DFT-HSE06 predicts that the (010) surface of MnFeGe (Pmmn) (5.7 Å film) has a theoretical band gap of 0.00 eV. HSE12s predicts that the (100) surface of CoPt (P4/nmm) (10.7 Å film) has a theoretical band gap of 0.00 eV. Experimentally, bulk CoPt (P4/mmm) has a band gap of 0 eV (metallic, no gap). PET-OMat-S (machine-learned potential) gives Mo2PtPd6 (C2/m) (remark: without LO-TO splitting) a highest zone-center phonon of 216 cm⁻¹. HSE03 predicts that the (110) facet of Be2SeTe (I-42d) (11.4 Å film) has an electron affinity of 3.43 eV. SevenNet-0 (machine-learned potential) gives Ge2TiSiO8 (Pmmm) a bulk modulus of 221 GPa. DFT-PBEsol predicts that a film with its surfaces parallel to the (111) planes of V (about 8 Å thick) has a work function of 3.83 eV. DFT-PBEsol predicts that Nb3CrAl2C2 (P3m1) has a bulk modulus of 186 GPa. DFT-r2SCAN gives the (110) facet of Ti2TaZn (P4/mmm) (6.8 Å film) a mean distance to the nearest neighbour of 2.723 Å, a distance between the film's outermost nuclei of 4.480 Å and a shortest distance between two atoms of 2.705 Å. DFT-r2SCAN gives the (100) facet of argutite (GeO2) (6.6 Å film) a mean distance to the nearest neighbour of 1.841 Å, a distance between the film's outermost nuclei of 6.338 Å and a shortest distance between two atoms of 1.815 Å. AK13 predicts that neutral Mg_Nb (site 2 of 2) in MgZrNb2O8 (C2) (24-atom cell) has a net spin moment of the cell of 3 μB and a largest spin moment on one atom of 0.712 μB. TASK gives a film with its surfaces parallel to the (101) planes of LaYAu4 (about 10 Å thick, with Ag for the outermost Au) a work function of 3.63 eV. DFT-PBEsol gives Ba4Mo2S5O3 (C2/m) (remark: doubtful: the cell and its end members may not have kept one structure) an energy of mixing from Ba2MoO4 and Ba2MoS4 in the I4/mmm structure of 14.18 meV/atom. DFT-PBEsol predicts that the (100) facet of CeCuOTe (P4/nmm) (12.1 Å film) has a work function of 2.53 eV. r2SCAN+rVV10 gives PbMn2Br6 (C2/m) a largest spin moment on one atom of 4.516 μB. DFT-HSE06 gives N_O (site 2 of 2) in LuH2O2Cl (Pnma) (12.5% N) a lattice constant a of 13.08 Å, a lattice constant b of 3.528 Å, a lattice constant c of 6.214 Å, a mean distance from the doped site to its nearest neighbour of 1.020 Å and a change in volume per atom of 2.179 %. rev-vdW-DF2 gives Hf2MoWS4Te4 (Cm) a mean distance from Mo to its 6 nearest neighbours of 2.611 Å and a mean distance from W to its 6 nearest neighbours of 2.605 Å.